DFT results

formula, symmetry, system, method, result
VNi6Si, P4/mmm, +1.6% uniaxial strain along [100], r²SCAN, lattice constant c 6.915 Å; density 8.358 g/cm³; mean distance to the nearest neighbour 2.451 Å; shortest distance from Si to its first shell of neighbours 2.445 Å; longest distance from Si to its first shell of neighbours 2.489 Å; mean transverse strain -0.545 %
Al8P5As3, "Pm, #6", -, PBEsol, lowest optical phonon at the zone centre (negative if imaginary) 79.10 cm⁻¹
Ga5Al3Te3Se5, P3m1, at 0.5 GPa, rev-vdW-DF2, volume 26.7 Å³ per atom
Mg2Mn2S3Se, Cm, +2% uniaxial strain along [001], PBEsol, "hole mass (harmonic mean over directions) 1.209 m_e; largest spin moment on one atom 4.090 μB; energy relative to the unstrained cell 1.523 meV/atom; uniaxial stress, positive in tension 1.159 GPa"
MgPb3TeSe3, Pm, -, HSE06, calculated band gap 0.66 eV
CdSnZn2Te4, I-4, -0.75% biaxial strain in the (001) plane, r²SCAN, volume 33.9 Å³ per atom
RuRhP, F-43m, -, MS1, formation energy -0.47 eV per atom
CuWO3F2, "P21/m, #11", at 16 GPa, r²SCAN, longest distance from O to its first shell of neighbours 1.875 Å; change in volume -13.09 %